First-principles data

Ag2Cu(SeO3)2 (C2/m); r2SCAN+rVV10; stiffness matrix element C11 98.1 GPa; stiffness matrix element C12 37.4 GPa; stiffness matrix element C13 30.3 GPa; stiffness matrix element C22 155 GPa; stiffness matrix element C23 20.9 GPa; stiffness matrix element C33 45.1 GPa
1T-TiS2; r2SCAN+rVV10; stiffness matrix element C11 157 GPa; stiffness matrix element C12 32.4 GPa; stiffness matrix element C13 10.0 GPa; stiffness matrix element C33 42.4 GPa; stiffness matrix element C44 14.2 GPa; stiffness matrix element C14 -3.4 GPa
Sr4NF5 (Immm); r2SCAN; stiffness matrix element C44 17.3 GPa; stiffness matrix element C55 33.9 GPa; stiffness matrix element C66 37.4 GPa
CrP4O12 (P-1); r2SCAN+U; stiffness matrix element C11 88.6 GPa; stiffness matrix element C12 10.4 GPa; stiffness matrix element C13 16.0 GPa; stiffness matrix element C22 81.3 GPa; stiffness matrix element C23 14.2 GPa; stiffness matrix element C33 76.6 GPa
CuBS2 (P21); r2SCAN; stiffness matrix element C11 99.8 GPa; stiffness matrix element C12 54.9 GPa; stiffness matrix element C13 43.2 GPa; stiffness matrix element C22 87.6 GPa; stiffness matrix element C23 32.6 GPa; stiffness matrix element C33 161 GPa
Ba6AgIn (I4/mmm); r2SCAN; stiffness matrix element C11 24.6 GPa; stiffness matrix element C12 8.9 GPa; stiffness matrix element C13 6.8 GPa; stiffness matrix element C33 24.4 GPa; stiffness matrix element C44 7.8 GPa; stiffness matrix element C66 9.6 GPa
post-aragonite SrCO3; r2SCAN (remark: elastically unstable); stiffness matrix element C11 83.3 GPa; stiffness matrix element C12 50.2 GPa; stiffness matrix element C13 26.4 GPa; stiffness matrix element C22 196 GPa; stiffness matrix element C23 44.1 GPa; stiffness matrix element C33 227 GPa
La2GaAs (Cmcm); r2SCAN+rVV10; stiffness matrix element C44 23.5 GPa; stiffness matrix element C55 62.3 GPa; stiffness matrix element C66 26.0 GPa
MnPd9Ga2 (P4/mmm); r2SCAN; stiffness matrix element C11 203 GPa; stiffness matrix element C12 146 GPa; stiffness matrix element C13 162 GPa; stiffness matrix element C33 198 GPa; stiffness matrix element C44 77.1 GPa; stiffness matrix element C66 67.3 GPa
LaCrRuO6 (P-1); r2SCAN+U; stiffness matrix element C11 252 GPa; stiffness matrix element C12 139 GPa; stiffness matrix element C13 105 GPa; stiffness matrix element C22 255 GPa; stiffness matrix element C23 106 GPa; stiffness matrix element C33 178 GPa
NaVSi2O6 pyroxene; r2SCAN+U; stiffness matrix element C44 69.4 GPa; stiffness matrix element C55 52.1 GPa; stiffness matrix element C66 99.4 GPa; stiffness matrix element C15 12.4 GPa; stiffness matrix element C25 15.1 GPa; stiffness matrix element C35 15.7 GPa
Cs2CaTa6Cl18 (R-3); r2SCAN; stiffness matrix element C15 -4.1 GPa